Simulation summary

At the r2SCAN+rVV10 level, C6H10N4O8S2Zn in P-1 shows an elastic constant (C45) of 0.1 GPa, an elastic constant (C46) of 0.0 GPa and an elastic constant (C56) of -3.8 GPa.
According to r2SCAN+rVV10, C4H14Al2N2O10P2 in P21/c has an elastic constant (C46) of -6.6 GPa.
According to r2SCAN+rVV10, meyerhofferite (CaB3O3(OH)5·H2O) has an elastic constant (C11) of 97.2 GPa, an elastic constant (C12) of 29.3 GPa, an elastic constant (C13) of 27.8 GPa, an elastic constant (C22) of 75.9 GPa, an elastic constant (C23) of 19.7 GPa and an elastic constant (C33) of 65.1 GPa.
At the r²SCAN level, Cu9Sn4Sr in I4/mcm shows an elastic constant (C11) of 166 GPa, an elastic constant (C12) of 89.9 GPa, an elastic constant (C13) of 56.6 GPa, an elastic constant (C33) of 188 GPa, an elastic constant (C44) of 53.9 GPa and an elastic constant (C66) of 61.3 GPa.
At the r²SCAN level, Ti4Co2Al5 in P2/m shows an elastic constant (C46) of 4.3 GPa.
At the r²SCAN level, layered lithium trititanate shows an elastic constant (C46) of -8.6 GPa.
At the r2SCAN+rVV10 level, C9H25NOPbSi2 in P-1 shows an elastic constant (C44) of 3.0 GPa, an elastic constant (C55) of 4.5 GPa, an elastic constant (C66) of 4.7 GPa, an elastic constant (C14) of -1.5 GPa, an elastic constant (C15) of -0.4 GPa and an elastic constant (C16) of 0.3 GPa.
According to r2SCAN+rVV10, alpha-tetraphosphorus tetrasulfide in C2/c has an elastic constant (C11) of 22.0 GPa, an elastic constant (C12) of 8.8 GPa, an elastic constant (C13) of 6.5 GPa, an elastic constant (C22) of 17.5 GPa, an elastic constant (C23) of 12.3 GPa and an elastic constant (C33) of 19.9 GPa.
According to r²SCAN, BaGaNdO7Zn3 in P63mc has an elastic constant (C11) of 182 GPa, an elastic constant (C12) of 113 GPa, an elastic constant (C13) of 90.8 GPa, an elastic constant (C33) of 164 GPa and an elastic constant (C44) of 36.6 GPa.
At the r²SCAN level, HfZr3C2Se2 in P3m1 shows an elastic constant (C11) of 290 GPa, an elastic constant (C12) of 84.1 GPa, an elastic constant (C13) of 97.4 GPa, an elastic constant (C33) of 313 GPa, an elastic constant (C44) of 130 GPa and an elastic constant (C14) of 1.1 GPa.
At the r²SCAN level, Sc4PdCu2Ag in R-3m shows an elastic constant (C11) of 153 GPa, an elastic constant (C12) of 76.2 GPa, an elastic constant (C13) of 70.9 GPa, an elastic constant (C33) of 159 GPa, an elastic constant (C44) of 33.7 GPa and an elastic constant (C14) of -5.7 GPa.
According to r²SCAN, AgCaIn4 in Cmcm has an elastic constant (C11) of 78.2 GPa, an elastic constant (C12) of 32.2 GPa, an elastic constant (C13) of 43.6 GPa, an elastic constant (C22) of 92.7 GPa, an elastic constant (C23) of 32.3 GPa and an elastic constant (C33) of 74.4 GPa.
According to r²SCAN, CrIr5 in Cmmm has an elastic constant (C44) of 261 GPa, an elastic constant (C55) of 271 GPa and an elastic constant (C66) of 261 GPa.
At the r²SCAN level, Ba3In4Mg2 in C2/m shows an elastic constant (C44) of 20.6 GPa, an elastic constant (C55) of 10.6 GPa, an elastic constant (C66) of 21.3 GPa, an elastic constant (C15) of -1.4 GPa, an elastic constant (C25) of 1.1 GPa and an elastic constant (C35) of -4.6 GPa.
According to r2SCAN+rVV10, C8H20N6NiS2 in P-1 has an elastic constant (C24) of -0.8 GPa, an elastic constant (C25) of -1.6 GPa, an elastic constant (C26) of 7.2 GPa, an elastic constant (C34) of -0.6 GPa, an elastic constant (C35) of 16.3 GPa and an elastic constant (C36) of -1.2 GPa.
According to r2SCAN+U, CaCrLaO6V in Pc has an elastic constant (C46) of 0.7 GPa.
At the r2SCAN+rVV10 level, C2H10Ce2F10N2 in C2/c shows an elastic constant (C11) of 72.8 GPa, an elastic constant (C12) of 47.5 GPa, an elastic constant (C13) of 29.8 GPa, an elastic constant (C22) of 97.8 GPa, an elastic constant (C23) of 46.2 GPa and an elastic constant (C33) of 142 GPa.
According to r²SCAN, lithium zinc orthosilicate in Pmn21 has an elastic constant (C44) of 45.6 GPa, an elastic constant (C55) of 50.2 GPa and an elastic constant (C66) of 45.2 GPa.
At the r²SCAN level, MgZn4Zr3 in I4/mmm shows an elastic constant (C11) of 179 GPa, an elastic constant (C12) of 35.8 GPa, an elastic constant (C13) of 87.9 GPa, an elastic constant (C33) of 126 GPa, an elastic constant (C44) of 78.1 GPa and an elastic constant (C66) of 29.8 GPa.
According to r²SCAN, Sr2Ru2Si2B in C2/m has an elastic constant (C44) of 46.2 GPa, an elastic constant (C55) of 37.6 GPa, an elastic constant (C66) of 39.9 GPa, an elastic constant (C15) of -0.7 GPa, an elastic constant (C25) of 8.4 GPa and an elastic constant (C35) of -22.0 GPa.
According to r²SCAN, Ag3BiSb2S6 in P-1 has an elastic constant (C11) of 69.3 GPa, an elastic constant (C12) of 35.0 GPa, an elastic constant (C13) of 25.6 GPa, an elastic constant (C22) of 54.7 GPa, an elastic constant (C23) of 23.6 GPa and an elastic constant (C33) of 64.8 GPa.
According to r²SCAN, O3RhSr2 in Immm has an elastic constant (C44) of 67.5 GPa, an elastic constant (C55) of 50.3 GPa and an elastic constant (C66) of 45.7 GPa.
At the r²SCAN level, Ba2BiIrO6 in P-1 shows an elastic constant (C24) of 6.9 GPa, an elastic constant (C25) of -12.1 GPa, an elastic constant (C26) of 5.3 GPa, an elastic constant (C34) of -5.0 GPa, an elastic constant (C35) of 4.4 GPa and an elastic constant (C36) of -8.6 GPa.
According to r²SCAN, B2C2Mg in Pnnm has an elastic constant (C11) of 455 GPa, an elastic constant (C12) of 26.2 GPa, an elastic constant (C13) of 64.4 GPa, an elastic constant (C22) of 175 GPa, an elastic constant (C23) of 22.9 GPa and an elastic constant (C33) of 687 GPa.